Simulation summary

HSE06 gives AlSb(BO3)2 [#5] a calculated smallest valence-to-conduction band separation at the same k-point of 5.94 eV, a calculated energy gap including spin-orbit interaction of 5.55 eV, a theoretical density of 3.25 g/cc and a decomposition energy (negative if stable) of 10 meV per atom.